Computed values

TaGe$_{2}$ (I4/mmm) by PBEsol → calculated band gap E$_{g}$ 0.00 eV; vs experimental value: TaGe2 (C40, P6222): band gap 0 eV (a metal, no gap)
ordered Sn$_{0.125}$Ge$_{0.8125}$Si$_{0.0625}$ (P3m1), sheared by +5.4% between the [0001] and [11$\bar{2}$0] axes by GFN1-xTB (tight binding) → calculated band gap E$_{g}$ 0.00 eV
AgAuS$_{2}$ (C2/m), +0.75% biaxial strain parallel to (010) by r²SCAN+D3(BJ) → calculated band gap E$_{g}$ 0.00 eV
Zr4N5 (C2/m) by r2SCAN → calculated band gap E$_{g}$ 0.00 eV
ordered Ga$_{0.75}$Al$_{0.25}$Te$_{0.25}$Se$_{0.75}$ (P3m1), +1% biaxial strain parallel to (0001) by HSE06+D3 → calculated band gap E$_{g}$ 1.20 eV
Ag$_{2}$NiAu$_{9}$ (C2/m) by HSE06 → calculated band gap E$_{g}$ 0.00 eV
C$_{8}$H$_{8}$N$_{18}$O$_{8}$ (P$\bar{1}$), +2% biaxial strain parallel to (001) by HSE06+D3 → calculated band gap E$_{g}$ 2.93 eV
ordered K$_{0.5}$Na$_{0.5}$TlCl$_{4}$ (I$\bar{4}$) by GLLB-SC → calculated band gap E$_{g}$ 4.21 eV
Zn7CuO8 (P4/mmm), +1% biaxial strain in the (110) plane by PBEsol → calculated band gap E$_{g}$ 0.00 eV
NaScSe$_{2}$ (P3m1), in the CuScSe$_{2}$ lattice by HSEsol → calculated band gap E$_{g}$ 2.62 eV
Co4ZnIn3 (P4/mmm) by PBEsol+SOC → calculated band gap E$_{g}$ 0.00 eV
Sr$_{2}$LuInTe$_{4}$ (P2/m), in the Sr$_{2}$LaInTe$_{4}$ lattice by HSE06 → calculated band gap E$_{g}$ 0.69 eV
ZrSPo (Pnma), under uniaxial strain of +2% in the [100] direction by HSEsol → calculated band gap E$_{g}$ 0.00 eV
BiPTe$_{2}$S$_{4}$ (P1), at 8 GPa by r2SCAN → calculated band gap E$_{g}$ 0.00 eV
Sn5SSe5Te4 (P3m1) by vdW-DF-C09 → calculated band gap E$_{g}$ 0.00 eV
SrLaF5 (C2/c) by HSE06 → calculated band gap E$_{g}$ 9.13 eV